Computed values

Formula  Case  Functional  Remark  Distance between Ta and its nearest neighbor F in the +5 charge state [Å]  Distance between Ta and its nearest neighbor F in the +4 charge state [Å]  Distance between Ta and its nearest neighbor F in the +3 charge state [Å]  Distance between Ta and its nearest neighbor F in the +2 charge state [Å]  Distance between Ta and its nearest neighbor F in the +1 charge state [Å]  Distance between Ta and its nearest neighbor F in the 0 charge state [Å]
alpha-calcium fluoride  Ta_i  HSE06  this charge state isn't settled  1.98  2.03  2.14  2.21  2.27  2.09